Simulation summary

Calculations on monoclinic Ag2NiAlTe4 (space group C2) with PET-OMat-S (machine-learned potential) yield a cell volume per atom of 29 Å^3/atom. Calculations on monoclinic In3Bi2SbS6 (space group Cm) with vdW-DF2 yield a cell volume per atom of 31 Å^3/atom. Calculations on Y2Au2Bi (space group P4/mbm) with PBEsol yield a cell volume per atom of 24 Å^3/atom. Calculations on Sr2CuOsO6 (space group I4/m) with r²SCAN yield a cell volume per atom of 12 Å^3/atom.